Simulation summary

Crystal & Symmetry & System & Method & Remark & Result \\
\hline
gas-phase dissociation Ru(vtms)(CO)3⁺ → Ru(vtms)(CO)2 + CO⁺ & - & vtms: vinyltrimethylsilane & ωB97M-V//ωB97X-D3(BJ) & not checked against measurements & D(0 K) 8.80 eV \\
zinc-blende ZnSe & F-43m & vacancy of Se, net spin 0 μB at charge +2 and 1 μB at charge +1 & HSE06 hybrid DFT & one charge is never the lowest (negative U) & mass-weighted lattice relaxation ΔQ between the +2 and +1 charge states 8.21 amu^½ Å; ΔR$_{max}$ between charge states +2 and +1 0.75 Å \\
amorphous ternary oxide containing indium and zinc in a mole ratio of 2 to 1 & - & O atom (of those within 4 Å) whose 1s level changes most at an O vacancy (charge 0) & r2SCAN with a full core hole & such values missed their lab check; a learned potential made the glass; some sites may ionize in a larger cell; some sites aren't minima in HSE06; some sites include a lasting rearrangement of the glass & shift of the O K-edge absorption onset relative to the same atom without the defect, mean over the 7 sites bonded to 3 In -0.46 eV; O K-edge XANES onset energy shift with respect to the same atom in the defect-free host, averaged over the 6 sites where the absorber is bonded to 3 In and 1 Zn -0.13 eV; shift of the O K-edge absorption onset relative to the same atom without the defect, mean over the 5 sites bonded to 4 In -0.39 eV; ⟨ΔE$_{centroid}$⟩ (O K-edge XAS, same atom with defect minus without, mean over 23 sites) -0.09 eV; ΔE$_{centroid}$ (O K-edge XAS, same atom with defect minus without, min over 23 sites) -0.43 eV; maximum signed shift among 23 sites of the O K-edge NEXAFS centroid from that of the same atom in the defect-free cell 0.13 eV \\
hafnon (HfSiO$_4$) & - & pair made of Y incorporated on the Hf sublattice and P incorporated on the Si sublattice, charge +1, spin 1/2, about Cs symmetry, nucleus: Y with 8 O at 2.19 to 2.48 Å, part of the defect, 2.48 Å from the atom with the most spin & HSE06 hybrid DFT & - & Voronoi atomic spin population ρ -0.005 electrons; s-projected spin magnetization within the atom's PAW sphere -0.001 electrons; p-orbital spin population in the atom's PAW sphere -0.002 electrons; d contribution to the site's PAW-sphere spin magnetisation -0.006 electrons \\
diffusion of the pair of substitutional Cl and a vacancy on Si sites along the (110) twin boundary in MnP-type NiSi & - & - & GGA-PBEsol & not checked against measurements; a path might leave an antisite behind & activation energy for migration along [001] 2.13 eV; activation energy for migration along [1-10] 2.13 eV; lowest-direction migration energy relative to bulk 0.66 eV; migration barrier in the easiest direction minus the bulk's, plus the segregation energy -0.61 eV \\
GeH4 adsorbed on 4H-SiC(0001), with one H on each top Si atom & - & coverage 1.02 per nm², intact & RPBE-D3//r2SCAN+rVV10 & not checked against measurements & adsorption energy E$_{ads}$ (negative = exothermic) -0.16 eV \\
amorphous In-Ga-Zn oxide (In:Ga:Zn = 2:3:1) & - & Ga atom (bonded to 4 O; 3.99 Å from the defect) at interstitial H (charge -1; as a hydroxyl; nearest metals Ga at 2.4 Å, Ga at 2.8 Å, Zn at 2.8 Å, In at 2.9 Å and In at 3.1 Å) & LAK on r2SCAN geometries & such values missed their lab check; a learned potential made the glass; it may ionize in a larger cell; metals trap two of the electrons, and in HSE06 such forms are almost never as stable as charge +1; includes a lasting rearrangement of the glass & NQCC C_Q for Ga-71 -10.6 MHz \\
short-circuited Zr/wz-Zn$_{0.67}$Mg$_{0.33}$O/Zr heterostructure with all layers (0001)-oriented & - & 8 cation planes thick, ordered alloy with zigzag chains of the rarer cation, hcp Zr strained to fit the film, single domain, at the interface that the polarization points away from & r2SCAN+rVV10 & not checked against measurements; an interface reacted & areal number density of film Mg to electrode Zr contacts 11.0 per nm²; minimum Mg(film)–Zr(electrode) interatomic distance d$_{min}$ 3.02 Å; interatomic distance averaged over Mg(film)···Zr(electrode) contacts 3.03 Å \\
adsorbate-free Cu (111) facet & - & N atom (bonded to 2 C and Si, and to Cu of the surface) of intact adsorbed SiH2(NMe2)2, 1.14 nm⁻² coverage & r2SCAN+rVV10 & - & N–C bond length 1.47 Å; N–Si bond length 1.79 Å; d(N–Cu_surf) 2.22 Å; perpendicular height above the outermost heavy atom of the adsorbate-free substrate 2.3 Å \\
alpha-quartz SiO2 & P3221 & S on O's site next to Sn on Si's site, charge +1, spin 1/2, about C1 symmetry, nucleus: O with 2 Si at 1.62 to 1.63 Å, 3.02 Å from the atom with the most spin & DD-PBE0 on HSE06 geometries & - & ¹⁷O Fermi contact term -15.4 MHz; uniaxial hyperfine constant b of the oxygen-17 nucleus (A∥ = a + 2b) -4.23 MHz; oxygen-17 quadrupole coupling constant (QCC) -5.42 MHz; Voronoi atomic spin population ρ 0.028 electrons \\
reaction Mo((CH3)3CN)2(N(CH3)2)2* → Mo((CH3)3CN)2(N(CH3)2)* + N(CH3)2* on Mo(321) precovered with 3.0 N(CH3)2 per nm² & - & slab area 1.67 × 10⁻¹⁴ cm² per cell & RPBE//rev-vdW-DF2 & any barrier to entering the layer is left out & transition-state energy relative to the gas-phase reactant 6.61 eV \\
rock salt MgO & - & pair made of Li incorporated on the Mg sublattice and Ga incorporated on the Mg sublattice, charge -1, spin 1/2, about C2v symmetry, nucleus: Mg with 6 O at 2.05 to 2.11 Å, 4.23 Å from the atom with the most spin, mean of 2 alike & HSE06 hybrid DFT & this charge is never the stable one & magnesium-25 quadrupole coupling constant eQV_zz/h -2.15 MHz; η 0.08; Voronoi atomic spin population ρ 0.009 electrons; s-projected spin magnetization within the atom's PAW sphere 0.003 electrons; p-orbital spin population in the atom's PAW sphere 0.002 electrons; d contribution to the site's PAW-sphere spin magnetisation 0.001 electrons \\